WMoSe4 in Pmmn, +0.5% biaxial strain in the (010) plane
functional: DFT (PBE)
directional harmonic mean hole mass ⟨1/mh*⟩⁻¹: 0.826 m_e

ordered CuGa₀.₅Al₀.₅O₂ in C2/m
functional: DFT (PBEsol)
remark: doubtful
directional harmonic mean hole mass ⟨1/mh*⟩⁻¹: 1.844 m_e

Ta2O5 in Pmm2, +2% biaxial strain in the (001) plane, other dimensions held
functional: RPBE
directional harmonic mean hole mass ⟨1/mh*⟩⁻¹: 1.853 m_e

matlockite-type SrFCl in P4/nmm
functional: optB88-vdW
remark: doubtful
directional harmonic mean hole mass ⟨1/mh*⟩⁻¹: 1.659 m_e

SnSi₂C₃ in I-4m2, +2.4% biaxial strain in the (001) plane
functional: DFT-LDA
directional harmonic mean hole mass ⟨1/mh*⟩⁻¹: 0.469 m_e
strain energy per atom: 14.81 meV/atom
average of the two in-plane principal stresses (tension taken as positive): 8.273 GPa

KS (dipotassium disulfide) in P6₃/mmc
functional: BLYP
directional harmonic mean hole mass ⟨1/mh*⟩⁻¹: 1.308 m_e

Zn₂TiSnO₆ in C2/m
functional: DFT (PBEsol)
remark: doubtful
directional harmonic mean hole mass ⟨1/mh*⟩⁻¹: 0.946 m_e

AlB2N3 in Fmm2, at 0.5 GPa
functional: DFT (PBE)
remark: doubtful
directional harmonic mean hole mass ⟨1/mh*⟩⁻¹: 1.018 m_e

MgZnF4 in Cmmm
functional: AM05
remark: doubtful
directional harmonic mean hole mass ⟨1/mh*⟩⁻¹: 2.072 m_e

Zn₃SiGe₂N₆ in C2/m
functional: DFT-LDA
remark: doubtful
directional harmonic mean hole mass ⟨1/mh*⟩⁻¹: 0.638 m_e

cubic perovskite strontium zirconate, +2% biaxial strain in the (111) plane
functional: TPSS
directional harmonic mean hole mass ⟨1/mh*⟩⁻¹: 1.311 m_e

ordered Sn₀.₅Si₀.₅O₂ in Pc, +2% biaxial strain in the (001) plane
functional: r2SCAN meta-GGA
remark: doubtful
directional harmonic mean hole mass ⟨1/mh*⟩⁻¹: 4.091 m_e

ordered LiTa₀.₅Nb₀.₅O₃ in R3, +2% uniaxial strain along [0001]
functional: DFT (PBE)
directional harmonic mean hole mass ⟨1/mh*⟩⁻¹: 1.803 m_e
strain energy per atom: 2.517 meV/atom
uniaxial stress (tension positive): 3.718 GPa

ordered PbS₀.₆Te₀.₄ in I-4m2
functional: DFT-LDA
directional harmonic mean hole mass ⟨1/mh*⟩⁻¹: 0.548 m_e

SnGeSeS3 in P1
functional: DFT (PBEsol)
remark: doubtful
directional harmonic mean hole mass ⟨1/mh*⟩⁻¹: 0.514 m_e

ordered Hf₀.₂₅Zr₀.₇₅O₂ in P-4m2, +3% biaxial strain in the (001) plane, other dimensions held
functional: DFT (PBEsol)
remark: doubtful
directional harmonic mean hole mass ⟨1/mh*⟩⁻¹: 1.341 m_e

Ga₃Al₃NAs₅ in Pmm2, +1.6% biaxial strain in the (001) plane
functional: DFT (PBE)
directional harmonic mean hole mass ⟨1/mh*⟩⁻¹: 0.449 m_e
strain energy per atom: 3.859 meV/atom
average of the two in-plane principal stresses (tension taken as positive): 1.798 GPa

Cs₂AgGaCl₆ in P-3m1, +1.6% uniaxial strain along [0001]
functional: DFT (PBE)
remark: doubtful
directional harmonic mean hole mass ⟨1/mh*⟩⁻¹: 4.629 m_e

ordered Rb₀.₅K₀.₅Br₀.₅I₀.₅ in P4/mmm, +1.2% biaxial strain in the (001) plane
functional: r2SCAN meta-GGA
directional harmonic mean hole mass ⟨1/mh*⟩⁻¹: 1.423 m_e

AgBiNb2O6 in Pmm2
functional: LAK
remark: doubtful
directional harmonic mean hole mass ⟨1/mh*⟩⁻¹: 0.858 m_e

ordered Ge₀.₂₅Si₀.₇₅O₂ in Cmmm, +1.6% biaxial strain in the (001) plane, other dimensions held
functional: TPSS
directional harmonic mean hole mass ⟨1/mh*⟩⁻¹: 1.312 m_e
strain energy per atom: 6.880 meV/atom
average of the two in-plane principal stresses (tension taken as positive): 8.280 GPa

ordered Ga₀.₆₂₅Al₀.₃₇₅Se in P3m1
functional: PBE+D3(BJ)
directional harmonic mean hole mass ⟨1/mh*⟩⁻¹: 0.313 m_e
G_VRH: 18.96 GPa
Young's modulus E in the Hill approximation: 47.24 GPa
C11: 93.36 GPa
C12: 24.77 GPa

Sn3Se4S2, sheet, -2% uniaxial strain in its plane, at right angles to a shortest lattice vector
functional: DFT (PBEsol)
directional harmonic mean hole mass ⟨1/mh*⟩⁻¹: 0.367 m_e
strain energy per atom: 3.642 meV/atom
in-plane uniaxial stress (+ tensile, − compressive): -1.385 N/m

ZrSiO₄ (zirconium silicate) in F-43m
functional: r2SCAN meta-GGA
remark: doubtful
directional harmonic mean hole mass ⟨1/mh*⟩⁻¹: 2.148 m_e

KLaTi₂O₆ in P4/mmm
functional: DFT-LDA
remark: doubtful
directional harmonic mean hole mass ⟨1/mh*⟩⁻¹: 1.157 m_e

ScLa₂InO₆ in R3
functional: DFT (PBE)
remark: doubtful
directional harmonic mean hole mass ⟨1/mh*⟩⁻¹: 1.545 m_e

GeSi₂ in C2/m
functional: DFT-LDA
directional harmonic mean hole mass ⟨1/mh*⟩⁻¹: 0.215 m_e

Sb₂SSeI₂, sheet, +1.5% biaxial strain in its plane
functional: PBE+D3(BJ)
remark: doubtful
directional harmonic mean hole mass ⟨1/mh*⟩⁻¹: 2.674 m_e

Al₃AsSb₂ in I-4m2
functional: SCAN
directional harmonic mean hole mass ⟨1/mh*⟩⁻¹: 0.207 m_e

ordered Hf₀.₅Zr₀.₂₅Ti₀.₂₅O₂ in Cmm2
functional: MS2
directional harmonic mean hole mass ⟨1/mh*⟩⁻¹: 2.063 m_e

ordered GeS₀.₂₅Se₀.₅Te₀.₂₅ in Pm
functional: PW91
directional harmonic mean hole mass ⟨1/mh*⟩⁻¹: 0.531 m_e

InGa₅Te₆, sheet, -2.4% biaxial strain in its plane
functional: r2SCAN meta-GGA
directional harmonic mean hole mass ⟨1/mh*⟩⁻¹: 0.382 m_e
strain energy per atom: 9.585 meV/atom
average in-plane stress (tensile positive): -1.549 N/m